{"compound": "cubic Ca4Ru", "space_group": "#221", "method": "r²SCAN", "remark": "without LO-TO splitting", "highest phonon wavenumber at q = 0 (without LO–TO splitting) [cm⁻¹]": 201}
{"compound": "tetragonal GaInLi2Te4", "space_group": "#121", "method": "OFR2", "ΔHf [eV atom⁻¹]": -0.66}
{"compound": "B3 BeS", "system": "under biaxial strain of -1% in the (111) plane", "experimental value": "unstrained BeS (F-43m): band gap = 5.5 eV", "method": "optPBE-vdW", "theoretical bandgap energy [eV]": 3.26}
{"compound": "monoclinic As3PTe6", "space_group": "#6", "method": "rVV10", "remark": "doubtful: the cells may differ in a second way, such as a distortion that only some of them made, so their differences needn't come from the stated change", "ω_max(Γ) of the simulation cell [cm⁻¹]": 245.9}
{"compound": "orthorhombic Br3ClK2Pd", "space_group": "#38", "method": "HSE", "mean atomic volume [Å^3/atom]": 34.0}
{"compound": "tetragonal BiLi3S4", "space_group": "#121", "method": "PET-MAD-S 1.6 (machine-learned potential)", "c44 [GPa]": 20.33, "Poisson's ratio (Voigt–Reuss–Hill average)": 0.312, "longitudinal wave velocity of the polycrystalline aggregate [km/s]": 3.806, "polycrystalline transverse sound velocity [km/s]": 1.990, "ΘD (elastic) [K]": 234.8}
{"compound": "L10 AuCu", "space_group": "#123", "system": "+1% [110] uniaxial strain", "method": "HSE", "remark": "without LO-TO splitting", "highest phonon wavenumber at q = 0 (without LO–TO splitting) [cm⁻¹]": 186}
{"compound": "tetragonal Al5TiY4", "space_group": "#123", "method": "HSE", "ΔHf [eV atom⁻¹]": -0.46}